Simulation summary

Task: estimate the HSE06 result for P on S's site next to a vacancy of Mo in 2H-MoS2 (space group P63/mmc) (2H polytype, at the measured lattice, charge -3, C1 but nearly Cs symmetry) (remark: the structure may be metastable in r2SCAN).
Answer: length of the defect's P-S bond 2.070 Å